Within PBEsol, In2LiSc (P4/mmm) is found to have a DOS near EF (about ±0.2 eV) of 0.401 states/eV per atom and a Fermi-surface average of vF of 6.186 10⁵ m/s.